DFT results

[r²SCAN] Dy₄Sb₃ (space group I4̄3d): plasma energy ħω_p = 2.4 eV, ⟨v_F²⟩^(1/2) = 0.25 ×10⁶ m/s, spin-summed density of states at the Fermi energy = 0.95 per eV per atom, EPC constant λ = 0.57, electron-phonon coupling parameter for transport = 0.60, phonon energy at which the cumulative transport electron-phonon coupling reaches half its total = 9.7 meV
[r²SCAN] B19 WIr: plasma energy ħω_p = 6.7 eV, ⟨v_F²⟩^(1/2) = 0.65 ×10⁶ m/s, logarithmic average phonon frequency ω_log = 17 meV, α²F(ω)/ω-weighted RMS phonon energy = 18 meV, product λ⟨ω²⟩ of electron-phonon coupling strength and mean-square phonon energy = 160 meV², phonon energy at which the cumulative electron-phonon coupling λ(ω) reaches half its total = 18 meV
[r²SCAN] ZnIn5S8 (space group F-43m): plasma energy ħω_p = 2.9 eV, ⟨v_F²⟩^(1/2) = 0.60 ×10⁶ m/s, logarithmic average phonon frequency ω_log = 14 meV, α²F(ω)/ω-weighted RMS phonon energy = 22 meV, product λ⟨ω²⟩ of electron-phonon coupling strength and mean-square phonon energy = 250 meV², phonon energy at which the cumulative electron-phonon coupling λ(ω) reaches half its total = 18 meV
[r²SCAN] Ni₃In₂Sn (space group P6/mmm): plasma energy ħω_p = 5.1 eV, ⟨v_F²⟩^(1/2) = 0.51 ×10⁶ m/s, spin-summed density of states at the Fermi energy = 0.64 per eV per atom, EPC constant λ = 0.21, electron-phonon coupling parameter for transport = 0.22, phonon energy at which the cumulative transport electron-phonon coupling reaches half its total = 17 meV